Simulation summary

Crystal  Symmetry  Case  Method  Remark  Result
ruthenium (0001) substrate carrying an adsorbed layer of atomic iodine  -  1.02 nm² cell  RPBE//rev-vdW-DF2  -  mean formation energy per adsorbate (6.9 per nm², against I2(g)) -1.50 eV; mean formation energy per adsorbate (7.9 per nm², against I2(g)) -1.16 eV; mean formation energy per adsorbate (8.8 per nm², against I2(g)) -0.90 eV
oxygen interstitial (O_i) in low-density amorphous InGaZnO4, density 4.75 g/cc  -  at a site where it rests at charge 0 as a peroxide ion, with O bonded to Ga at 1.89 Å, In at 2.15 Å, and O bonded to Zn at 2.05 Å, In at 2.22 Å, Fermi level at the conduction band minimum, against ½O2  r2SCAN meta-GGA  a learned potential made the glass; not checked against measurements, and a related check on crystals missed; a single hole may be bound too weakly; one site in one model; includes a lasting rearrangement of the glass; a lower form of another sort isn't counted  formation energy (charge -1) 0.01 eV
monoclinic HfO2  P2_1/c, #14  Mo_i, net spin 0 μB at charge +6 and 1 μB at charge +5  HISS  an unsure charge correction; the host also self-traps holes; such barriers missed their lab check, and real ones can be far lower  classical capture barrier from the configuration-coordinate curves (hole capture at charge +5) 0.06 eV; Marcus capture barrier (hole capture at charge +5) 0.06 eV
hydroxylated α-quartz SiO2(0001) (9.7 geminal silanols/nm²)  -  etch step (*O)Si(OH)3 + H3PO4(g) → *OH + Si(OH)3(OPO(OH)2)(g) (H3PO4 breaking the last Si-O back bond; once the site has reacted with 1 H2O), 1.44 nm² cell  HSE06-D3(BJ)//r2SCAN+rVV10 with a ωB97M-V cluster correction  r2SCAN+rVV10 missed its lab check on barriers; a barrierless path may exist; a higher saddle may lie on the way  activation barrier (from the adsorbed state) 1.56 eV; transition-state energy (relative to the separated reactants) 0.40 eV; reverse barrier (from the adsorbed products) 1.29 eV; overall barrier (largest rise from any state to a later one, desorption included) 1.72 eV
Al(C2H5)2Cp adsorbed on Al-terminated Al3Ta(110)  -  -  optB88-vdW//rev-vdW-DF2  the same calculation in rev-vdW-DF2 missed its lab check; some starts fell apart, so it may be short-lived  formation energy (against Al(C2H5)2Cp(g)) -0.99 eV; formation energy (against Al(s), CH4(g) and H2(g)) 7.43 eV
monolayer WS2 supported by a polar CuInP2S6 monolayer  -  2×2 on 1×1 cells, the polar layer strained to fit, the polar layer's dipole away from WS2, which lies on its side without the Cu  optB86b-vdW  not checked against measurements  valence band maximum relative to the vacuum above -5.892 eV; conduction band minimum relative to the vacuum above -5.230 eV
(001)-oriented ferroelectric PbTiO3 film (P4mm) sandwiched between short-circuited ruthenium-terminated RuAl(001) electrodes  -  17 cation planes thick, ending in PbO, CsCl-type RuAl strained to fit the film, abrupt single-domain model  TASK on r2SCAN+rVV10 geometries  the same calculation in HSE06 missed its lab check; the electrode is strained by up to 8.0%  electron barrier (interface that the polarization points away from) 0.51 eV; electron barrier (interface that the polarization points toward) 0.69 eV; hole barrier (interface that the polarization points away from) 2.06 eV; hole barrier (interface that the polarization points toward) 1.87 eV
Rh  Fm-3m, #225  in compression along [111], other stresses relaxed  r2SCAN meta-GGA  run without spin, though a magnetic state lies lower at the highest stress  strain energy (at 0.8% compressive strain) 1.3 meV/atom; strain energy (at 2% compressive strain) 8.6 meV/atom; strain energy (at 4% compressive strain) 36.2 meV/atom; strain energy (at 6% compressive strain) 85.2 meV/atom; strain energy (at 8% compressive strain) 157.0 meV/atom; strain energy (at 10% compressive strain) 252.3 meV/atom
amorphous InGaZnO_x (In/Ga/Zn molar ratio 1/3/6)  -  O atom (bonded to 2 In and 2 Zn; 3.80 Å from the defect) at an O vacancy (charge +2; the missing O was bonded to 1 In and 3 Zn; nearest metals Zn at 2.2 Å, In at 2.4 Å, Zn at 2.8 Å, Ga at 3.0 Å and Zn at 3.0 Å)  HSE06 on r2SCAN geometries  such values missed their lab check; a learned potential made the glass  quadrupole coupling C_Q of ¹⁷O 2.57 MHz
aqueous conversion of [VCl(H2O)5]²⁺ (octahedral, triplet) to [VCl(H2O)6]²⁺ (capped trigonal prismatic, triplet)  -  balanced by liquid water  r2SCAN-D4/SMD//B3LYP-D4 with no outer waters  not checked against measurements  standard Gibbs energy change at 25 °C 34.7 kJ/mol
Ga2O3 (amorphous)  -  O atom (bonded to 3 Ga at 1.84 to 1.90 Å), defect-free, quenched sample 3  LAK on r2SCAN geometries  such values missed their lab check; a learned potential made the glass  quadrupole coupling C_Q of ¹⁷O 4.93 MHz
o-phase Hf0.5Zr0.5O2 with W(001) top and bottom electrodes and 6.0 added O per nm²  -  W atom (bonded to 1 O at 2.09 Å and 10 W at 2.73 to 3.23 Å; bonded to the added O; 3.1 Å into the electrode from the electrode's outer plane that the polarization points towards) at interstitial O (3.0 Å into the electrode from the electrode's outer plane that the polarization points towards) in a stack  PBEsol ΔSCF on r2SCAN geometries  atoms' shifts narrowly missed their lab check; one small model of the interface; the stack has a lower, rebuilt form  core-level W 4f7/2 binding energy (from the Fermi level, calibrated to one measured line) 31.34 eV; core-level W 4f binding-energy shift (relative to the mean line inside the electrode without the defect) 0.29 eV; initial-state part of the W 4f shift (relative to the mean line inside the electrode without the defect) 0.38 eV; final-state (screening) part of the W 4f shift (relative to the mean line inside the electrode without the defect) -0.09 eV
gas-phase reaction Si(CH3)3(N(CH3)2) + SiF(OH)(OSiH3)2 → Si(CH3)3(OSiF(OSiH3)2) + HN(CH3)2  -  second reactant: a molecular model of a silanol beside a fluoride; surface modeled: silica  PBE0-D3(BJ)//ωB97X-D3(BJ)  not checked against measurements  reaction enthalpy at 298 K -74.4 kJ/mol
gas-phase dissociative ionization e⁻ + W(OMe) → W + OCH3⁺ (rearranged) + 2 e⁻  -  -  PBE0-D3(BJ)//ωB97X-D3(BJ)  not checked against measurements; includes a large, rough spin-orbit shift; a ground state's spin is unsure  thermochemical threshold energy at 0 K 10.91 eV
amorphous InGaZnO_x (In/Ga/Zn molar ratio 5/1/3)  -  O atom (neighbours In at 2.09 Å (which has 6 O), In at 2.11 Å (6 O), In at 2.24 Å (6 O), In at 2.25 Å (6 O)), defect-free, quenched sample 1, 1 eV broadening, energy scale calibrated to ZnO's measured peak  LAK with a full core hole on r2SCAN geometries  not checked against measurements; a learned potential made the glass  peak cross-section of the O K-edge absorption (1st of 3 peaks) 1.02 Mb; peak cross-section of the O K-edge absorption (2nd of 3 peaks) 0.68 Mb; peak cross-section of the O K-edge absorption (3rd of 3 peaks) 0.70 Mb
Cu3Ge  Pmmn, #59  [100](010) slip, between atomic planes 2.08 Å apart, axes b < c < a  PBEsol on r2SCAN geometries  not checked against measurements  unstable stacking fault energy (relaxed only along the normal) 631 mJ/m²
the aqueous cleavage of the Ge-O bond of Ge(OH)3-OSi(OH)3 (a cluster model of SiGe's oxide) by HF with H3O⁺  -  3 further explicit waters, etchant at 1 mol/L, its parts already together, associative path  ωB97M-V/SMD//B3LYP-D4  this method missed its lab check; the change with temperature is unreliable  Gibbs energy barrier at 80 °C (largest rise from the reactants or any minimum reached first) 42.9 kJ/mol; log10 of the Eyring rate per bond in s⁻¹ (80 °C, 1 mol/L of preassociated etchant) 6.5
*CH3N(CH3)CH2C(CH3)O → *CH3N(CH3)CH2C(CH2)O + *H over Cu(111)  -  -  harmonic transition-state theory on RPBE//rev-vdW-DF2  the reactant is unbound in this method, so this means little  log10 of the forward rate constant in s⁻¹ (200 °C) 0.7; log10 of the forward rate constant in s⁻¹ (300 °C) 2.7; log10 of the forward rate constant in s⁻¹ (400 °C) 4.1
reaction step from N(CH3)2* and N2H4* to HN(CH3)2* and NH2NH* on the Mo(321) facet  -  -  optB88-vdW//rev-vdW-DF2  the same calculation in rev-vdW-DF2 missed its lab check; a much lower path may exist  activation barrier from the separately adsorbed reactants 1.12 eV
RuAl  Pm-3m, #221  freestanding 1.9-nm-thick (110)-oriented thin film, 9 atomic layers, 300 K, current along [001]  PBEsol + non-self-consistent spin-orbit coupling on rescaled r2SCAN geometries  not checked against measurements; functionals differ widely on its moments  ballistic conductance per width (Fermi level shifted by -0.2 eV) 27.9 G₀/nm; ballistic conductance per width (Fermi level shifted by -0.1 eV) 28.4 G₀/nm; ballistic conductance per width (Fermi level shifted by +0.1 eV) 27.5 G₀/nm; ballistic conductance per width (Fermi level shifted by +0.2 eV) 23.8 G₀/nm
fluorinated (-111) facet of m-ZrO2 carrying 18.0 F per square nanometre  -  reaction Zr* + 4 F* + CH4(g) → Zr vacancy + ZrF3(CH3)(g) + HF(g) at a top Zr atom (originally bonded to already come out onto the surface, 6.4 Å from its site, and has 6 F), in a rebuilt form of the surface, 1.33 nm² cell  r2SCAN+rVV10  this method missed its lab check on which materials etch; the surface has many rebuilt forms, and lower ones may exist; the surface is metastable, as it has a lower form  overall reaction energy per atom removed 4.92 eV
Si(111) surface with each topmost Si atom bonded to one H atom  -  etch step (*Si)SiH(OH)2 + HCl(g) → *SiH + SiHCl(OH)2(g) (HCl breaking the last Si-Si back bond), 1.15 nm² cell  r2SCAN+rVV10  -  length of the new Si-H bond in the product 1.50 Å
gas-phase reaction GeBr → Ge + Br  -  -  a collision-limit estimate on ωB97M(2)//PBE0-D3(BJ)  not checked against measurements  log10 of an upper bound on the high-pressure rate constant in s⁻¹ (200 °C) -22.3; log10 of an upper bound on the high-pressure rate constant in s⁻¹ (300 °C) -15.9; log10 of an upper bound on the high-pressure rate constant in s⁻¹ (400 °C) -11.4
cleavage of the PtBr(CO)–Br bond in gas-phase PtBr2(CO)  -  -  r2SCAN-D4//ωB97X-D3(BJ)  not checked against measurements; includes a large, rough spin-orbit shift  bond dissociation energy at 0 K 2.47 eV